We ran r2SCAN+rVV10 on P4/mbm RbAlF4(001) on P63mc MgTe(10-10) and found that its work of separation per unit area is 0.09 J/m^2, its shortest distance across the interface is 3.86 Å and its interface dipole Δ is -0.04 eV.
When Sr(111) on La2O3(0001) (A-type sesquioxide structure) is calculated with r2SCAN+rVV10 (remark: this method failed a lab check: a work of adhesion's change between two substrates), the interface separation energy is 0.63 J/m^2 and the work of adhesion (limited to the metal's work of cohesion) is 0.63 J/m^2.
When V-ended V<sub>3</sub>Si(111) with a Cd(0001) overlayer is calculated with r2SCAN+rVV10, the interface separation energy is 2.31 J/m^2, the work of adhesion (limited to the metal's work of cohesion) is 0.92 J/m^2, the Young's contact angle is 0 degrees and the interfacial spacing d is 2.01 Å.
When I4/mcm Mo5Si3(101) on R-3m Ti5Al2C3(0001) is calculated with r2SCAN+rVV10, the work of separation per unit area is 4.45 J/m^2, the shortest distance across the interface is 2.42 Å and the Φ(Mo<sub>5</sub>Si<sub>3</sub>) − Φ(Ti<sub>5</sub>Al<sub>2</sub>C<sub>3</sub>) is -0.11 eV.
When a film of orthorhombic Bi<sub>2</sub>MoO<sub>6</sub>(100) on cubic BaO(100) is calculated with r2SCAN+rVV10, the work of separation per unit area is 1.20 J/m^2, the shortest distance across the interface is 2.11 Å and the interface dipole Δ is 2.56 eV.
When bilayer CoNiS4 is calculated with r2SCAN+rVV10 (remark: this method failed a lab check: work of separation), the separation energy per unit area is 0.934 J/m^2.
When a film of tetragonal MoSi<sub>2</sub>(001) on orthorhombic InGaN<sub>2</sub>(010) [wurtzite (10-10)] is calculated with r2SCAN+rVV10 (remark: this method failed a lab check: work of separation), the work of separation per unit area is 2.67 J/m^2.
When a film of cubic BaSe(100) on cubic GaAs(110) is calculated with r2SCAN+rVV10, the work of separation per unit area is 0.34 J/m^2, the shortest distance across the interface is 2.51 Å and the interface dipole Δ is -1.08 eV.
When a film of cubic ZrN(100) on tetragonal CaO<sub>2</sub>(001) is calculated with r2SCAN+rVV10 (remark: this method failed a lab check: work of separation), the work of separation per unit area is 5.56 J/m^2.
We ran r2SCAN+rVV10 on a film of B1 MgO(100) on monoclinic As<sub>2</sub>Se<sub>3</sub>(010) and found that its work of separation per unit area is 0.38 J/m^2, its shortest distance across the interface is 2.89 Å and its interface dipole Δ is -0.15 eV.
We ran r2SCAN+rVV10 on a film of cubic VN(100) on CsCl-type VTc(110) and found that its work of separation per unit area is 3.17 J/m^2, its shortest distance across the interface is 2.07 Å and its Φ(VN) − Φ(VTc) is -1.19 eV.
We ran r2SCAN+rVV10 on Pm-3m TiRu(100) on P63/mmc RhTe(10-10) and found that its work of separation per unit area is 3.46 J/m^2, its shortest distance across the interface is 2.41 Å and its Φ(TiRu) − Φ(RhTe) is -0.74 eV.
We ran r2SCAN+rVV10 on CoO-ended PtCoO<sub>2</sub>(01−11) with an Ir(001) overlayer and found that its interface separation energy is 3.05 J/m^2, its work of adhesion (limited to the metal's work of cohesion) is 3.05 J/m^2, its Young's contact angle is 98 degrees and its interfacial spacing d is 1.34 Å.
When a film of tetragonal TeO<sub>2</sub>(100) on cubic BaO(100) is calculated with r2SCAN+rVV10, the work of separation per unit area is 0.89 J/m^2, the shortest distance across the interface is 1.96 Å and the interface dipole Δ is 1.26 eV.
We ran r2SCAN+rVV10 on a film of orthorhombic MgSiN<sub>2</sub>(010) on orthorhombic GeS(001) and found that its work of separation per unit area is 0.74 J/m^2, its shortest distance across the interface is 1.89 Å and its interface dipole Δ is -0.87 eV.
When a film of orthorhombic MgTi<sub>2</sub>O<sub>5</sub>(001) on cubic PbS(111) is calculated with r2SCAN+rVV10, the work of separation per unit area is 0.48 J/m^2, the shortest distance across the interface is 2.48 Å and the interface dipole Δ is -0.52 eV.